When a surface F atom (bonded to Hf, and to Al of the adsorbate; 0.1 Å above the adsorbate-free surface's top heavy atom) beside intact adsorbed AlEt3 on monoclinic HfO2 (-111) surface after fluorination (18.3 × 10¹⁴ F atoms/cm²) (areal coverage of 0.76 per square nanometer) is calculated with HSE06 ΔSCF on r2SCAN+rVV10 geometries (remark: its lab check passed, but had no case like this; the surface is metastable, as it has a lower form; partly dissociated, with a bond stretched by over 18%; a bond of the surface opens), the EB(F 1s) (adsorbate-free surface E_vac = 0, calibrated to one experimental line) is 693.09 eV.
We ran r2SCAN ΔSCF on HSE06 geometries on an added F atom (bonded to 1 Si at 1.58 Å; 3.0 Å into the amorphous SiO2 from the interface) at a regular Si-Si bond with added 2 F (charge 0; 1.1 Å into the amorphous SiO2 from the interface) in a stack of SiO2 on (001)-oriented Si (remark: atoms' shifts narrowly missed their lab check; one small model of the interface; atoms move off their sites) and found that its F 1s BE (vs. Si VBM, calibrated to one measured peak) is 686.23 eV.
We ran r2SCAN ΔSCF on r2SCAN+rVV10 geometries on an F atom (bonded to B) of intact adsorbed BF3 on clean (100)-oriented MgO surface (areal coverage of 0.71 per square nanometer) (remark: its lab check passed, but had no case like this) and found that its EB(F 1s) (adsorbate-free surface E_vac = 0, calibrated to one experimental line) is 690.83 eV.
We ran r2SCAN ΔSCF on r2SCAN+rVV10 geometries on an F atom (bonded to Si of the surface) of reacted XeF2 (split into Xe (with no bond to the surface), F (on Ge and Si) and F (on Si)) on Si0.5Ge0.5(100)-(2×1) slab whose dimer atoms each carry one Cl (areal coverage of 0.82 per square nanometer) (remark: its lab check passed, but had no case like this; one random arrangement of the alloy; other products may be lower) and found that its EB(F 1s) (adsorbate-free surface E_vac = 0, calibrated to one experimental line) is 690.75 eV.
When an F atom (bonded to Ti, and to Mo of the surface; one of 3 alike) of intact adsorbed TiF4 on bare Mo(110) slab (areal coverage of 0.89 per square nanometer) is calculated with PBEsol ΔSCF on r2SCAN+rVV10 geometries (remark: its lab check passed, but had no case like this), the F 1s core-level binding energy (CLBE, Fermi-level reference, aligned to one measured peak) is 684.49 eV.
When an F atom (in F5Mo; bonded to Mo; F-Mo 1.83 Å) of reacted MoF6 (split into F5MoO (with O from the slab, on Zn) and F (on Zn)) on bare wurtzite ZnO(10-10) surface (areal coverage of 0.75 per square nanometer) is calculated with r2SCAN ΔSCF on r2SCAN+rVV10 geometries (remark: its lab check passed, but had no case like this; other products may be lower; less sure, as electrons probably drifted into a level that the hole pulls down), the EB(F 1s) (adsorbate-free surface E_vac = 0, calibrated to one experimental line) is 691.01 eV.
We ran HSE06 ΔSCF on r2SCAN+rVV10 geometries on an F atom (in F5W; bonded to W, and to 2 La of the surface) of the adsorbed product of the step O-H* + WF6 → O-WF5* + HF on hydroxyl-terminated hexagonal La2O3(0001) with a surface OH density of 10.0 nm⁻² (areal coverage of 0.83 per square nanometer) (remark: its lab check passed, but had no case like this; one of several forms of this termination; the surface is metastable, as it has a lower form; the product may have lower forms; a little less sure, as it converged slowly) and found that its EB(F 1s) (adsorbate-free surface E_vac = 0, calibrated to one experimental line) is 687.85 eV.
When an F atom (in F5W; bonded to W, and to Ru of the surface; one of 2 alike) of the adsorbed product of the step WF6 → WF5* + F* on Ru(0001) slab with an ordered (2×2) overlayer of O adatoms in threefold hcp positions (¼ monolayer) (areal coverage of 0.99 per square nanometer) is calculated with r2SCAN ΔSCF on r2SCAN+rVV10 geometries (remark: its lab check passed, but had no case like this; the product may have lower forms), the F 1s core-level binding energy (CLBE, Fermi-level reference, aligned to one measured peak) is 684.68 eV.
We ran PBEsol ΔSCF on r2SCAN+rVV10 geometries on a surface F atom (bonded to Al; level with the adsorbate-free surface's top heavy atom; one of 3 alike) beside intact adsorbed MeOH on F/AlN(0001) at θ = 0.75 F per surface Al (areal coverage of 1.00 per square nanometer) (remark: its lab check passed, but had no case like this; the slab has an unscreened polarization field; the slab's own field lowers the top's lines by roughly 0.55 eV against the substrate's; a bond of the surface opens) and found that its EB(F 1s) (adsorbate-free surface E_vac = 0, calibrated to one experimental line) is 690.55 eV.
When a surface F atom (bonded to Ti of the adsorbate; 0.4 Å above the adsorbate-free surface's top heavy atom) beside reacted Ti(NMe2)4 (split into C6H18FN3Ti (with F from the slab, with no bond to the surface) and C2H6N (on Si)) on F-covered Si(100)-p(2×1) with all dimers doubly occupied (one F per dimer Si) (areal coverage of 0.85 per square nanometer) is calculated with HSE06 ΔSCF on r2SCAN+rVV10 geometries (remark: its lab check passed, but had no case like this; other products may be lower), the EB(F 1s) (adsorbate-free surface E_vac = 0, calibrated to one experimental line) is 689.98 eV.
We ran HSE06 ΔSCF on r2SCAN+rVV10 geometries on an F atom (bonded to Mo, and to In of the surface; one of 2 alike) of intact adsorbed MoF6 on bare (111) surface of cubic bixbyite In2O3 (areal coverage of 0.56 per square nanometer) (remark: its lab check passed, but had no case like this; partly dissociated, with a bond stretched by over 18%; at best metastable, as a reacted form is lower; a bond of the surface opens) and found that its EB(F 1s) (adsorbate-free surface E_vac = 0, calibrated to one experimental line) is 689.01 eV.
We ran HSE06 ΔSCF on r2SCAN+rVV10 geometries on an F atom (in ClFH; bonded to Cl) of reacted ClF3 (split into ClF (on H) and 2 × F (on Ge)) on H-covered Ge(100)-p(2×1) with all dimers doubly occupied (one H per dimer Ge) (areal coverage of 0.78 per square nanometer) (remark: other products may be lower; less sure, as electrons probably drifted into a level that the hole pulls down) and found that its EB(F 1s) (adsorbate-free surface E_vac = 0, calibrated to one experimental line) is 686.76 eV.
When an added F atom (bonded to 2 Mo at 2.14 Å with an angle of 81°; 1.7 Å into the amorphous SiO2 from the electrode's outer plane) at interstitial F (1.7 Å into the amorphous SiO2 from the electrode's outer plane) in a stack of Mo(110)/a-SiO2/Mo(110) stack with 1.8 extra O atoms per nm² is calculated with LAK ΔSCF on r2SCAN geometries (remark: atoms' shifts narrowly missed their lab check; one small model of the interface; the stack has a lower, rebuilt form; the oxide's binding energies are probably too high), the F 1s XPS peak position in binding energy (EF = 0, calibrated to one measured peak) is 683.96 eV.
We ran r2SCAN ΔSCF on r2SCAN+rVV10 geometries on an F atom (in F5Mo; bonded to Mo, and to Y of the surface) of reacted MoF6 (split into F5Mo (on O and Y) and F (on Y)) on bare (111) surface of cubic bixbyite Y2O3 (areal coverage of 0.52 per square nanometer) (remark: its lab check passed, but had no case like this; other products may be lower; less sure, as electrons probably drifted into a level that the hole pulls down) and found that its EB(F 1s) (adsorbate-free surface E_vac = 0, calibrated to one experimental line) is 690.34 eV.
We ran PBEsol ΔSCF on r2SCAN+rVV10 geometries on an F atom (bonded to Ti of the surface; F-surface Ti 1.75 Å) of reacted XeF2 (split into Xe (with no bond to the surface) and 2 × F (on Ti)) on bare (101) surface of anatase TiO2 (areal coverage of 0.86 per square nanometer) (remark: its lab check passed, but had no case like this; other products may be lower) and found that its EB(F 1s) (adsorbate-free surface E_vac = 0, calibrated to one experimental line) is 689.71 eV.